Computed values

compound	space group	case	theory	remark	result
CuAu-type In$_{0.5}$Ga$_{0.5}$As	-	complex formed by silicon at the gallium position and an interstitial hydrogen atom, In and Ga in alternate (001) planes (the real alloy is mostly random), charge 0, Cs symmetry, atom: the defect's H, with 1 Si as neighbours	r²SCAN	-	largest eigenvalue of the on-site force-constant matrix (all other atoms held fixed) 13.6 eV/Å²; self-force constant along the middle principal axis with the rest of the lattice frozen 2.95 eV/Å²; on-site IFC (softest axis, other atoms fixed) 2.43 eV/Å²; harmonic ZPE(H) − ZPE(D) 65 meV
the gas-phase reaction Hf(vinyl)4 → HfH(vinyl)3 + C2H2	-	-	transition-state theory on r2SCAN-D4//ωB97M-V	not checked against measurements; the saddle lies below the separated products	lg(k∞/s⁻¹) at T = 200 °C -6.7; lg(k∞/s⁻¹) at T = 300 °C -3.2; lg(k∞/s⁻¹) at T = 400 °C -0.7
amorphous In-Ga-Zn oxide (In:Ga:Zn = 3:1:2)	-	O atom (bonded to 3 In and 1 Ga; 3.84 Å from the defect) at interstitial H (charge -1; as H on metal; nearest metals Ga at 1.7 Å, In at 1.9 Å, Zn at 2.2 Å, Ga at 3.0 Å and In at 3.4 Å)	HSE06 on r2SCAN geometries	such values missed their lab check; a learned potential made the glass; the structure isn't a minimum in HSE06; usually not the lowest form at this charge	NQCC C_Q for ¹⁷O -2.31 MHz
single gas-phase pair of neutral O and Ar atoms	-	lowest electronic state found, relative to the separate atoms	scalar-relativistic ωB97M-V	not checked against measurements	potential energy of interaction with the atoms 1.4 Å apart 3.105 eV; potential energy of interaction with the atoms 1.5 Å apart 2.247 eV; potential energy of interaction with the atoms 1.6 Å apart 1.827 eV; potential energy of interaction with the atoms 1.8 Å apart 1.636 eV; potential energy of interaction with the atoms 2 Å apart 0.970 eV; potential energy of interaction with the atoms 2.2 Å apart 0.433 eV
precursor complex for the gas-phase PtCl2(CO)2 + SiF2 → Pt(SiClF2)Cl(CO)2 insertion	-	singlet state	ωB97M-V//ωB97X-D3(BJ)	not checked against measurements	298 K enthalpy referenced to the isolated reactants -30.3 kJ/mol
the gas-phase ion-pair formation e⁻ + GeH3(NEtMe) → GeH3⁻ + NEtMe⁺ (rearranged) + e⁻	-	-	r2SCAN-D4//ωB97X-D3(BJ)	not checked against measurements	E$_{th}$ (thermochemical, 0 K) 6.47 eV
gas-phase ion-pair formation e⁻ + RuMe4 → RuMe3⁺ + CH3⁻ + e⁻	-	-	ωB97M-V//ωB97X-D3(BJ)	not checked against measurements	E$_{th}$ (thermochemical, 0 K) 9.92 eV
baddeleyite-type HfO$_2$	-	complex formed by nitrogen at the oxygen position and nitrogen at the oxygen position, charge +2, spin 1, on the O site with 3 Hf at a mean 2.08 Å and the O site with 3 Hf at a mean 2.08 Å, about C1 symmetry, nucleus: N with 1 N at 1.27 Å and 3 Hf at 2.26 to 2.35 Å, part of the defect, 1.27 Å from the atom with the most spin	DD-PBE0 on HSE06 geometries	-	isotropic hyperfine parameter A$_{iso}$ of ¹⁴N 9.26 MHz; axial part b of the ¹⁴N hyperfine interaction (A∥ = a$_{iso}$ + 2b) -9.75 MHz; quadrupolar coupling constant C$_Q$ for nitrogen-14 -1.66 MHz; net unpaired spin inside the atomic Voronoi polyhedron 0.744 electrons
interstitial O in amorphous In-Zn oxide (In:Zn = 5:1)	-	at a site where it rests at charge 0 as a peroxide ion, with O bonded to In at 2.24 Å, In at 2.26 Å, In at 2.48 Å, and O bonded to Zn at 1.99 Å, In at 2.16 Å, In at 2.47 Å, Fermi level at the conduction band minimum, against ½O2	HSE06 (relaxed in HSE06)	a learned potential made the glass; not checked against measurements, and a related check on crystals missed; one site in one model	defect formation energy, q = 0 0.66 eV; defect formation energy, q = -2 -0.54 eV
low quartz (SiO$_2$)	-	silicon interstitial, charge +2	r²SCAN	such values missed their lab check; the frozen core may make Si's shifts 10 to 20% too large	defect-induced change in the 2p binding energy of one silicon atom 1.6 Å from the center of the defect (initial-state model, relative to the perfect crystal) 2.44 eV; defect-induced change in the 2p binding energy of one silicon atom 1.9 Å from the center of the defect (initial-state model, relative to the perfect crystal) 1.23 eV; defect-induced change in the 2p binding energy of one silicon atom 2.7 Å from the center of the defect (initial-state model, relative to the perfect crystal) 1.69 eV; defect-induced change in the 2p binding energy of one silicon atom 3.2 Å from the center of the defect (initial-state model, relative to the perfect crystal) 1.59 eV; defect-induced change in the 2p binding energy of one silicon atom 3.4 Å from the center of the defect (initial-state model, relative to the perfect crystal) 1.36 eV; defect-induced change in the 2p binding energy of one silicon atom 3.5 Å from the center of the defect (initial-state model, relative to the perfect crystal) 1.30 eV
L21 AlScCu$_2$	-	r2SCAN structure	PBEsol + Boltzmann transport with a constant relaxation time	the same calculation in r2SCAN missed its lab check on Hall coefficients for a constant mean free path	ordinary Hall coefficient R$_0$ in the weak-field limit at 295 K (negative for electron-like carriers) 0.321 ×10⁻¹⁰ m³/C
IrSi	Pnma	antisite disorder, long-range order parameter 0.50, where 1 is ordered and 0 random	PBEsol	the lattice partly rebuilt itself on relaxing; a cell changed shape, which a film might not allow; not fully relaxed	shortest Ir–Ir distance 2.52 Å; d$_{min}$(Ir–Si) 2.24 Å; shortest Si–Si distance 2.30 Å